Calculated properties

Ag2ZrF6 (P4_2/mnm) | HSE06 hybrid DFT | electronic permittivity: 2.31 | refractive index: 1.52 | birefringence: 0.024 | reflectance below the gap: 0.043 | electronic polarisability: 10.9 Å³ per formula unit
Bi7Ta3O18 (P1) | r2SCAN meta-GGA | electronic permittivity: 5.67 | ionic permittivity: 68.9 | refractive index: 2.38 | birefringence: 0.109 | reflectance below the gap: 0.167 | electronic polarisability: 59.7 Å³ per formula unit
W2TeSe3 (P3m1) | HSE06 hybrid DFT | electronic permittivity: 12.1 | refractive index: 3.48 | birefringence: 1.311 | reflectance below the gap: 0.307 | electronic polarisability: 24.6 Å³ per formula unit
LiSn(NH2)3 (P2_1/c) | HSE06 hybrid DFT | electronic permittivity: 3.22 | refractive index: 1.79 | birefringence: 0.032 | reflectance below the gap: 0.081 | electronic polarisability: 11.7 Å³ per formula unit
Ga2SnGeS6 (Fdd2) | r2SCAN and r2SCAN+rVV10 | electronic permittivity: 6.16 | refractive index: 2.48 | birefringence: 0.263 | reflectance below the gap: 0.181 | electronic polarisability: 35.6 Å³ per formula unit | highest polar longitudinal frequency: 423 cm-1
KCr(SO4)2 (P-3) | HSE06 hybrid DFT | electronic permittivity: 2.67 | refractive index: 1.63 | birefringence: 0.051 | reflectance below the gap: 0.058 | electronic polarisability: 13.5 Å³ per formula unit
Bi3ScO6 (P21/c) | r2SCAN meta-GGA | electronic permittivity: 6.23 | refractive index: 2.50 | birefringence: 0.036 | reflectance below the gap: 0.183 | electronic polarisability: 22.2 Å³ per formula unit | highest polar longitudinal frequency: 596 cm-1
Na8SnSi6O18 (R-3m) | HSE06 hybrid DFT | electronic permittivity: 2.49 | refractive index: 1.58 | birefringence: 0.002 | reflectance below the gap: 0.050 | electronic polarisability: 31.3 Å³ per formula unit
K6MnS4 (P6_3mc) | HSE06 hybrid DFT | electronic permittivity: 3.25 | refractive index: 1.80 | birefringence: 0.014 | reflectance below the gap: 0.082 | electronic polarisability: 32.4 Å³ per formula unit
Cu3TiO4 (C2/m) | HSE06 hybrid DFT | electronic permittivity: 5.55 | refractive index: 2.36 | birefringence: 0.318 | reflectance below the gap: 0.163 | electronic polarisability: 13.7 Å³ per formula unit
AgAlSeS (I2_12_12_1) | HSE06 hybrid DFT | electronic permittivity: 5.43 | refractive index: 2.33 | birefringence: 0.069 | reflectance below the gap: 0.160 | electronic polarisability: 13.0 Å³ per formula unit
Tl2LaP2S7 (C2/m) | HSE06 hybrid DFT | electronic permittivity: 5.40 | refractive index: 2.32 | birefringence: 0.124 | reflectance below the gap: 0.159 | electronic polarisability: 42.8 Å³ per formula unit
PdCrF6 (P-1) | HSE06 hybrid DFT | electronic permittivity: 3.44 | refractive index: 1.85 | birefringence: 0.083 | reflectance below the gap: 0.090 | electronic polarisability: 10.3 Å³ per formula unit
Sr2GeS4 (P21/m) | HSE06 hybrid DFT | electronic permittivity: 4.52 | refractive index: 2.13 | birefringence: 0.013 | reflectance below the gap: 0.130 | electronic polarisability: 22.4 Å³ per formula unit
WMo3Se2S6 (P-6m2) | r2SCAN and r2SCAN+rVV10 | electronic permittivity: 11.8 | ionic permittivity: 0.14 | refractive index: 3.44 | birefringence: 1.403 | reflectance below the gap: 0.302 | electronic polarisability: 41.9 Å³ per formula unit
NaBa2ReO6 (Fm-3m) | HSE06 hybrid DFT | electronic permittivity: 3.88 | refractive index: 1.97 | birefringence: 0.000 | reflectance below the gap: 0.107 | electronic polarisability: 16.7 Å³ per formula unit
Gd3MoO7 (Pnma) | HSE06 hybrid DFT | electronic permittivity: 4.52 | refractive index: 2.12 | birefringence: 0.087 | reflectance below the gap: 0.130 | electronic polarisability: 19.2 Å³ per formula unit
In2Se2S (C2/m) | r2SCAN and r2SCAN+rVV10 | electronic permittivity: 6.89 | ionic permittivity: 5.38 | refractive index: 2.62 | birefringence: 0.313 | reflectance below the gap: 0.201 | electronic polarisability: 21.4 Å³ per formula unit
TiMnPtAl (F-43m) | HSE06 hybrid DFT | electronic permittivity: 19.5 | refractive index: 4.42 | birefringence: 0.000 | reflectance below the gap: 0.398 | electronic polarisability: 11.2 Å³ per formula unit
AgV2(PO4)(P2O7) (C2/c) | r2SCAN+U and HSE06 | electronic permittivity: 3.27 | ionic permittivity: 8.12 | refractive index: 1.81 | birefringence: 0.096 | reflectance below the gap: 0.083 | electronic polarisability: 20.4 Å³ per formula unit
alpha-Ce(SO4)2·4H2O | r2SCAN and r2SCAN+rVV10 | electronic permittivity: 3.59 | ionic permittivity: 7.37 | refractive index: 1.89 | birefringence: 0.293 | reflectance below the gap: 0.095 | electronic polarisability: 24.8 Å³ per formula unit [lab value: Ce(SO4)2(H2O)4 (phase not stated): refractive index 1.674 (at 589 nm, least principal value)]
CdZnS2 (I-42d) | r2SCAN meta-GGA | electronic permittivity: 5.49 | ionic permittivity: 3.48 | refractive index: 2.34 | birefringence: 0.020 | reflectance below the gap: 0.161 | electronic polarisability: 12.7 Å³ per formula unit
MoOF (P3m1) | HSE06 hybrid DFT | electronic permittivity: 4.24 | refractive index: 2.06 | birefringence: 0.363 | reflectance below the gap: 0.120 | electronic polarisability: 4.72 Å³ per formula unit
K3Ho(PO4)2 (P2_1/m) | r2SCAN meta-GGA | electronic permittivity: 2.70 | ionic permittivity: 6.25 | refractive index: 1.64 | birefringence: 0.042 | reflectance below the gap: 0.059 | electronic polarisability: 16.6 Å³ per formula unit